1. α-cristobalite SiO2(101) slab with single (Q3) silanols at a coverage of 4.9 nm⁻², F atom (in F5W; bonded to W; accepting an H bond from O; one of 5 alike) of the adsorbed product of the step O-H* + WF6 → O-WF5* + HF, at a coverage of 0.61/nm²: HSE06 ΔSCF on r²SCAN+rVV10 geometries (remark: its lab check passed, but had no case like this; the product may have lower forms; less sure, as electrons probably drifted into a level that the hole pulls down) F 1s XPS binding energy referred to the vacuum level of the surface before adsorption and calibrated to a single measured peak 692.20 eV
2. a-InGaZnO4 at a low density of 4.75 g/cm³, Ga atom (bonded to 4 O; to 5 O without the defect; 2.18 Å from the defect) at an O vacancy holding one H (charge +1; as H on metal; the missing O was bonded to 1 In, 1 Ga and 2 Zn; nearest metals Zn at 1.7 Å, Zn at 1.9 Å, Ga at 2.2 Å, In at 2.5 Å and Zn at 3.1 Å): LAK on r²SCAN geometries (remark: such values missed their lab check; a learned potential made the glass) ⁷¹Ga quadrupolar coupling constant C_Q 32.2 MHz